Simulation summary

crystal & space group & case & functional & result \\
\hline
Ba-Pd-Pt compound BaPdPt2 & C2/m, no. 12 & - & r²SCAN & shear modulus 47 GPa; Young's modulus 123 GPa \\
Hf5N4 (hafnium nitride) & I4/m, no. 87 & (310) face & r²SCAN & work function 2.79 eV \\
Mg5Bi2Te2 (magnesium bismuth telluride) & P42/nmc, no. 137 & (100) face & r²SCAN+rVV10 & surface energy 0.52 J/m2 \\
Ta7Si5As6S & P-4m2, no. 115 & - & LDA & volume 15.6 Å³/atom \\
K-Ti-Ta-Bi compound KTi2Ta4Bi2 & I4/mmm, no. 139 & - & r²SCAN & volume 21.7 Å³/atom \\
Na2TeO4 & Pbcn & (100) surface & r²SCAN & surface energy 0.63 J/m2 \\
YHf3N5 (yttrium hafnium nitride) & Cm, no. 8 & - & r²SCAN & computed band gap 1.40 eV \\
SnIrBr5 & Pnma & no spin & r²SCAN & volume 36.5 Å³/atom \\
Hg4Cd30Te (mercury cadmium telluride) & C2/m, no. 12 & - & r²SCAN+rVV10 & volume 22.3 Å³/atom \\
Sn2GeS3 & Pnma, no. 62 & - & HSEsol & computed band gap 1.02 eV \\
CaCu3O4 (calcium copper oxide) & Pm-3n, no. 223 & (110) face & r²SCAN+U & surface energy 1.39 J/m2 \\
SrB2C2(201) & P4/mbm, no. 127 & - & r²SCAN & surface energy 1.20 J/m2 \\